Simulation summary

alpha-Al2O3, substitutional Cr impurity at the Al site, charge 0, spin 3/2, about C3 symmetry, nucleus: Al with 6 O at 1.85 to 1.98 Å, 3.53 Å from the atom with the most spin, mean of 3 alike
functional: PBEsol on HSE06 geometries
²⁷Al quadrupolar coupling constant: 2.12 MHz
site spin magnetisation (Voronoi-cell integration): 0.003 electrons

wurtzite AlN in P63mc, vacancy of N next to interstitial H, charge -1, spin 1/2, about C1 symmetry, nucleus: Al with 3 N at 1.90 to 1.94 Å, 3.07 Å from the atom with the most spin
functional: r²SCAN on HSE06 geometries
²⁷Al quadrupolar coupling constant: 3.71 MHz
site spin magnetisation (Voronoi-cell integration): 0.160 electrons